Computed values

When La$_2$Pd$_2$GaAs [Imm2] is calculated with SevenNet-0 (machine-learned potential), the lowest zone-center optical phonon frequency (negative if imaginary) is 33.21 cm^-1.
When In$_2$GaAl$_3$Sb$_6$ [Cm] is calculated with PET-MAD-S 1.6 (machine-learned potential), the lowest zone-center optical phonon frequency (negative if imaginary) is 38.13 cm^-1.
When Pb$_5$SSe$_4$ [R$\bar{3}$m] is calculated with PET-OMat-S (machine-learned potential), the lowest zone-center optical phonon frequency (negative if imaginary) is 24.80 cm^-1.
We ran SevenNet-l3i5 (machine-learned potential) on CaPbTi$_2$O$_6$ [Pmm2] and found that its lowest zone-center optical phonon frequency (negative if imaginary) is 69.68 cm^-1.
When a sheet of InGaS2 is calculated with MACE-MPA-0 (machine-learned potential), the lowest zone-center optical phonon frequency (negative if imaginary) is 59.00 cm^-1.
When NaAg3Cl4 [P-43m] is calculated with PBE, the lowest zone-center optical phonon frequency (negative if imaginary) is 19.00 cm^-1 and the average electronic part of the relative permittivity is 3.193.
We ran PET-OMat-S (machine-learned potential) on IrCo$_2$NiPt$_4$ [P4/mmm] and found that its lowest zone-center optical phonon frequency (negative if imaginary) is 66.22 cm^-1.
When Ti$_3$W$_9$Al$_4$ [C2] is calculated with MACE-MPA-0 (machine-learned potential), the lowest zone-center optical phonon frequency (negative if imaginary) is 66.90 cm^-1.
We ran r2SCAN on WS$_3$ [Pm$\bar{3}$m] (remark: doubtful) and found that its lowest zone-center optical phonon frequency (negative if imaginary) is -63.62 cm^-1.
When CdHgS$_2$ [R3m] (-0.5% strain applied along the [11$\bar{2}$0] axis) is calculated with WC, the lowest zone-center optical phonon frequency (negative if imaginary) is 31.52 cm^-1.
When a sheet of Pd5AlI2 (+1.5% uniaxial strain in its plane, at right angles to a shortest lattice vector) is calculated with r2SCAN, the lowest zone-center optical phonon frequency (negative if imaginary) is 56.27 cm^-1.
When KLiGe2 [Imm2] is calculated with PET-MAD-S 1.6 (machine-learned potential) (remark: doubtful: it relaxed to a cell whose proportions differ from the given one's by over 8%), the lowest zone-center optical phonon frequency (negative if imaginary) is 50.77 cm^-1.
We ran PBEsol on Ba$_4$Ta$_2$O$_9$ [P6$_3$/m] ((0001) plane strained biaxially by +1.2%) and found that its lowest zone-center optical phonon frequency (negative if imaginary) is 37.78 cm^-1.
When Ge$_2$Si [Imm2] is calculated with PBEsol, the lowest zone-center optical phonon frequency (negative if imaginary) is 83.27 cm^-1.
When SnHfO$_4$ [F$\bar{4}$3m] is calculated with r2SCAN+D3(BJ)-ATM, the lowest zone-center optical phonon frequency (negative if imaginary) is -29.24 cm^-1, the average electronic part of the relative permittivity is 2.201, the long-wavelength index of refraction (isotropic average) is 1.484 and the birefringence Δn (n$_e$ − n$_o$) is 0.000.
When ScInN$_2$ [P3m1] ((0001) plane strained biaxially by -1.5%) is calculated with PBEsol, the lowest zone-center optical phonon frequency (negative if imaginary) is 114.1 cm^-1 and the average electronic part of the relative permittivity is 6.842.
When InGaNSb [P222$_1$] is calculated with PBE, the lowest zone-center optical phonon frequency (negative if imaginary) is -49.09 cm^-1.
When SiGe [Ama2] (+1.5% shear, axes [001] and [010]) is calculated with GFN1-xTB (tight binding), the lowest zone-center optical phonon frequency (negative if imaginary) is 58.99 cm^-1.
We ran PW91 on ZrO$_2$ [P4$_2$/nmc] and found that its lowest zone-center optical phonon frequency (negative if imaginary) is 78.53 cm^-1.
When CsInPb$_2$F$_6$ [R3] is calculated with SevenNet-0 (machine-learned potential), the lowest zone-center optical phonon frequency (negative if imaginary) is 36.99 cm^-1.
We ran MEAM (force field) on rock-salt NbC ((001) plane strained biaxially by +1.5%) and found that its lowest zone-center optical phonon frequency (negative if imaginary) is 508.6 cm^-1.
When BaSrTi2O6 [P4mm] (-1.2% uniaxial strain along [100]) is calculated with PET-OMAD-S (machine-learned potential), the lowest zone-center optical phonon frequency (negative if imaginary) is -102.6 cm^-1.
When Sn2Bi2Se5 [Cm] is calculated with PET-OMat-S (machine-learned potential), the lowest zone-center optical phonon frequency (negative if imaginary) is 27.84 cm^-1.
When cubic perovskite CsCdF3 [Pm-3m] (+2% biaxial strain in the (111) plane) is calculated with PBE, the lowest zone-center optical phonon frequency (negative if imaginary) is 64.60 cm^-1, the average electronic part of the relative permittivity is 2.600, the long-wavelength index of refraction (isotropic average) is 1.612 and the birefringence Δn (n$_e$ − n$_o$) is -0.003.
When SbTaO$_4$ [Cmmm] is calculated with SevenNet-l3i5 (machine-learned potential), the lowest zone-center optical phonon frequency (negative if imaginary) is -128.8 cm^-1.
We ran r2SCAN on TaZn$_2$ [Fd$\bar{3}$m] and found that its lowest zone-center optical phonon frequency (negative if imaginary) is 105.3 cm^-1.
We ran MACE-MPA-0 (machine-learned potential) on CaSn$_2$CdO$_4$ [Pm] and found that its lowest zone-center optical phonon frequency (negative if imaginary) is 53.36 cm^-1.
We ran MACE-MPA-0 (machine-learned potential) on CdSiNSb [P3m1] and found that its lowest zone-center optical phonon frequency (negative if imaginary) is 66.20 cm^-1.
When hexagonal Na$_3$P is calculated with PBE, the lowest zone-center optical phonon frequency (negative if imaginary) is 73.83 cm^-1.
When TiSiO$_4$ [Cmmm] is calculated with PET-OMat-S (machine-learned potential), the lowest zone-center optical phonon frequency (negative if imaginary) is 90.93 cm^-1.
We ran PET-OMat-S (machine-learned potential) on Au3Pb [Fm-3m] and found that its lowest zone-center optical phonon frequency (negative if imaginary) is 62.19 cm^-1.
We ran MACE-MPA-0 (machine-learned potential) on Ti$_7$V [P$\bar{6}$m2] and found that its lowest zone-center optical phonon frequency (negative if imaginary) is -41.21 cm^-1.